Calculated properties

| formula | system | theory | remark | result |
|---|---|---|---|---|
| amorphous organosilicate dielectric (SiCOH) containing one -CH3 group per silicon atom (simulated as Si22C22O33H66) | reaction Si-CH3 + H2 → Si-H + CH4 of one molecule with one Si-CH3 bond, at one 1.85 Å bond picked for a low product, with the attacked Si bonded to 3 O and 1 C, and the leaving C to 3 H and 1 Si at angles of 110°, 110° and 113° to the bond, in the product | r2SCAN+rVV10 | the glass is a bond-switching model | Bader charge of the attacked Si 3.12 e; Bader charge of the molecule's attacking H -0.68 e |
| the aqueous cleavage of the Zr-O bond of Zr(OH)3-OSi(OH)3 (a cluster model of a silicate of Zr) by F⁻ | 3 further explicit waters, etchant at 1 mol/L, a path on which the metal first binds the new group | r2SCAN-D4/SMD//B3LYP-D4 | this method missed its lab check; includes the metal's uptake of water; the metal may hold too few waters; forms with a further bridge, which can be much lower, were left out | Gibbs energy of the reactant complex relative to the separated reactants (25 °C) -46.7 kJ/mol; Gibbs energy of the first transition state relative to the separated reactants (Zr-F forms, 25 °C) -10.0 kJ/mol; Gibbs energy of the first intermediate relative to the separated reactants (with the bond whole and a new group other than water on the metal, 25 °C) -66.6 kJ/mol; Gibbs energy of the second transition state relative to the separated reactants (2 H transfers, 25 °C) -38.5 kJ/mol; Gibbs energy of the second intermediate relative to the separated reactants (with the bond whole and a new group other than water on the metal, 25 °C) -41.8 kJ/mol; Gibbs energy of the third transition state relative to the separated reactants (Zr-O breaks, 25 °C) -22.4 kJ/mol |
| hydroxylated monoclinic HfO2(-111), with 2.3 terminal OH and 2.3 bridging OH per nm² | etch step *Hf + *OH + HCl(g) → *Hf-Cl + H2O(g) (HCl turning OH into H2O), 1.31 nm² cell | HSE06-D3(BJ)//r2SCAN+rVV10 | not checked against measurements; a barrierless path may exist; a lower path may exist | activation barrier (from the adsorbed state) 0.07 eV; transition-state energy (relative to the separated reactants) -0.53 eV |
| amorphous Si3N4 with 4.3 NH2 and 4.3 NH per 100 Å² of surface | reaction N-H* + Hf(MeCp)2Me(OMe) → N-Hf(MeCp)2Me* + MeOH (Hf(MeCp)2Me(OMe) = methoxo(methyl)bis(methylcyclopentadienyl)hafnium), 1.16 nm² supercell, gas pressure 10 Pa | transition-state theory on ωB97M-V//r2SCAN+rVV10 | r2SCAN+rVV10 missed its lab check on sticking probabilities; its edge-sharing tetrahedra may be unusually reactive; one patch of a glass that a learned potential made; the slab has a lower form | log10 of the net rate per site in s⁻¹, ignoring competing reactions (150 °C) -3.2; log10 of the net rate per site in s⁻¹, ignoring competing reactions (250 °C) -3.6; log10 of the net rate per site in s⁻¹, ignoring competing reactions (350 °C) -3.8; log10 of the net rate per site in s⁻¹, ignoring competing reactions (450 °C) -4.0 |
| two-atom system of uncharged Mn and Y in free space | lowest state found, referenced to the free atoms | scalar-relativistic ωB97M-V | not checked against measurements | interaction energy (2 Å apart) 1.292 eV; interaction energy (2.2 Å apart) 0.635 eV |
| atomic Br adlayer on the Si/Ti-terminated C54-TiSi2(131) surface (a < b < c) | 1.11 nm² surface supercell | RPBE//rev-vdW-DF2 | not checked against measurements | mean formation energy per adsorbate (8.1 per nm², against Br2(g)) -1.31 eV; mean formation energy per adsorbate (9.0 per nm², against Br2(g)) -1.10 eV |
| a regular Si-Si bond near the interface of Si4O5N2 on Si(001) | 1.0 Å into the Si from interface 1, total charge 0, reaction: among the atoms of Si-Si + HCl, a step that breaks Si-Si and Cl-H and forms Si-H, Si-Cl and Si-H | r2SCAN+rVV10 | one path at one site in one model; a more direct path may be much lower; not checked against measurements | energy of the transition state relative to the neutral site alone and HCl in the gas 0.56 eV |
| amorphous indium gallium zinc oxide (In:Ga:Zn = 3:1:2 in atomic ratio) with interstitial hydrogen | realization no. 4 of the 168-atom cell | HSE06 + transition-state theory with r2SCAN prefactors | a learned potential made the glass; the activation energy is too high, to judge by measurements | activation energy of the defect's diffusivity (charge +1, 100 to 400 °C) 1.20 eV; log10 of the diffusivity's Arrhenius prefactor in cm²/s (charge +1, 100 to 400 °C) -1.0 |
| gas-phase protolysis RhCp(CO)2 + HI → RhI(CO)2 + CpH | - | transition-state theory with Eckart tunneling on PW6B95-D3(BJ)//ωB97X-D3(BJ) | the same calculation in ωB97M-V missed its lab check on rates | log10 of the rate constant in cm³ molecule⁻¹ s⁻¹ (100 °C, high-pressure limit) -25.6; log10 of the rate constant in cm³ molecule⁻¹ s⁻¹ (200 °C, high-pressure limit) -23.2; log10 of the rate constant in cm³ molecule⁻¹ s⁻¹ (300 °C, high-pressure limit) -21.6; log10 of the rate constant in cm³ molecule⁻¹ s⁻¹ (400 °C, high-pressure limit) -20.4 |
| two-atom system of uncharged Mg and P in free space | lowest state found, referenced to the free atoms | scalar-relativistic MP2 | not checked against measurements | interaction energy (0.125 Å apart) 9280.7 eV; interaction energy (0.15 Å apart) 6842.2 eV; interaction energy (0.2 Å apart) 4028.5 eV; interaction energy (0.25 Å apart) 2534.3 eV; interaction energy (0.3 Å apart) 1687.3 eV; interaction energy (0.35 Å apart) 1184.9 eV |
| non-crystalline In-Ga oxide of metal composition In:Ga = 1:1 | O atom (bonded to 1 In and 2 Ga; to 2 In and 2 Ga without the defect; 3.88 Å from the defect) at interstitial H (charge -1; as a hydroxyl; nearest metals Ga at 2.4 Å, Ga at 2.5 Å, Ga at 2.5 Å, Ga at 2.8 Å and In at 2.9 Å) | LAK on r2SCAN geometries | such values missed their lab check; a learned potential made the glass; it may ionize in a larger cell; metals trap two of the electrons, and in HSE06 such forms are almost never as stable as charge +1; includes a lasting rearrangement of the glass | quadrupole coupling C_Q of ¹⁷O 4.02 MHz |
| aqueous Si(CH2SiH3)(OH)2-CH2SiH3 + F⁻ reaction (Si-C cleavage, SiC or SiCO cluster model) | associative pathway, 3 additional explicit waters, etchant concentration 1 mol/L | ωB97M-V/C-PCM//B3LYP-D4 | this method missed its lab check | Gibbs energy barrier at 25 °C (largest rise from the reactants or any minimum reached first) 133.0 kJ/mol; log10 of the Eyring rate per bond in s⁻¹ (25 °C, 1 mol/L of etchant) -10.5 |
| the gas-phase reaction ScCl3(py) → ScCl3 + pyridine | py: pyridine | r2SCAN-D4//PBE0-D3(BJ) | not checked against measurements | bond dissociation enthalpy at 298 K 164.3 kJ/mol |
| non-crystalline Ga-Zn oxide of metal composition Ga:Zn = 1:2 | Ga atom (bonded to 4 O; 2.80 Å from the defect) at interstitial H (charge +1; as a hydroxyl; nearest metals Zn at 2.3 Å, Ga at 2.4 Å, Ga at 2.8 Å, Zn at 3.0 Å and Zn at 3.1 Å) | HSE06 on r2SCAN geometries | such values missed their lab check; a learned potential made the glass; includes a lasting rearrangement of the glass | quadrupole coupling C_Q of ⁷¹Ga 7.6 MHz |
| amorphous In-Ga-Zn-O (In:Ga:Zn = 2:1:1) | O atom (of those within 4 Å) whose 1s level changes most at an O vacancy holding one H (charge +1) | r2SCAN ΔSCF | not checked against measurements; a learned potential made the glass; without the cell's charged background, about 0.2 eV higher per unit of positive charge; some sites include a lasting rearrangement of the glass | core-level O 1s binding-energy shift (relative to its element's mean in the defect-free film, mean over 20 sites) 0.29 eV; core-level O 1s binding-energy shift (relative to its element's mean in the defect-free film, lowest of 20 sites) -0.53 eV; core-level O 1s binding-energy shift (relative to its element's mean in the defect-free film, highest of 20 sites) 0.87 eV; core-level O 1s binding-energy shift (relative to its element's mean in the defect-free film, mean over the 4 sites where it's bonded to 2 In, 1 Ga and 1 Zn) 0.24 eV; core-level O 1s binding-energy shift (relative to its element's mean in the defect-free film, mean over the 3 sites where it's bonded to 2 In and 2 Zn) 0.34 eV; core-level O 1s binding-energy shift (relative to its element's mean in the defect-free film, mean over the 4 sites where it's bonded to 3 In and 1 Ga) 0.51 eV |
| Mo at the Σ5 (210)[001] symmetric tilt grain boundary in fcc Ir | one solute atom per 0.83 nm² | RPBE | the same calculation in r2SCAN missed its lab check | segregation energy from a substitutional site in bulk Ir (negative if bound) (most stable site) -0.08 eV |